Calculated properties

near-interface As dangling-bond trap with Al, Ga and In back bonds (one of each) for Al₂O₃ on As-terminated In₀.₅Ga₀.₅As(001), 1.0 Å into the In0.5Ga0.5As from interface 2, the lower As-terminated (001) face of In0.5Ga0.5As against Al2O3, total charge 0, reaction: As• + H2S → As-SH + H by LC-ωPBE (remark: one path at one site in one model; the released atom ends up bonded, not free; an end point may not be fully relaxed; more than one step, with one saddle converged; the path dips below its start; HSE06 and r2SCAN have different tops; no saddle lies above both ends; not checked against measurements) → E_a,fwd 0.00 eV
unpaired N bond backed by two Si near the interface of nitrided SiO₂ on pseudomorphic Si₀.₇₅Ge₀.₂₅(110) strained to Si, 0.3 Å into the amorphous SiO2 from interface 2, total charge 0, reaction: N-H + H′2 → N-H′ + HH′ by HISS (remark: one path at one site in one model; the same calculation in HSE06 missed its lab check) → E_a,fwd 3.36 eV, barrier height for the reverse reaction 3.36 eV, ΔE_rxn 0.00 eV
Ge-centred dangling bond with Si₂Ge back-bonds near the SiO₂/Si₀.₅Ge₀.₅(001) interface with Si₀.₅Ge₀.₅ at its own relaxed lattice constant, 0.5 Å into the Si0.5Ge0.5 from interface 2, total charge 0, reaction: Ge• + H2O → Ge-OH + H by HISS (remark: one path at one site in one model; the released atom ends up bonded, not free; not checked against measurements) → E_a,fwd 1.41 eV, barrier height for the reverse reaction 1.08 eV, ΔE_rxn 0.33 eV
a C dangling bond (backed by three Si) near the interface of SiO2 on the polar faces of 4H-SiC (model 2), 0.8 Å into the 4H-SiC from interface 2, the C face, (000-1), of 4H-SiC against SiO2, total charge 0, reaction: C• + H2 → C-H + H by RPBE (remark: one path at one site in one model; no saddle lies above both ends; the same calculation in HSE06 missed its lab check) → E_a,fwd 0.00 eV, barrier height for the reverse reaction 0.16 eV
unsaturated bond on a Ge atom bonded to three O atoms, close to the interface of GeO₂ on Ge(001), 3.7 Å into the amorphous GeO2 from interface 2, total charge 0, reaction: Ge-H + NH3 → Ge-NH2 + H2 by r²SCAN+rVV10 (remark: one path at one site in one model; the bonds that change differ from those named; more than one step, with one saddle converged; not checked against measurements) → E_a,fwd 1.25 eV